Simulation summary

r2SCAN predicts that NiRuAl2 [P4/mmm, #123] (remark: doubtful: the cell and its end members may not have kept one structure) has an E_mix (ref. RuAl and NiAl, both Pm-3m) of -85.14 meV atom⁻¹.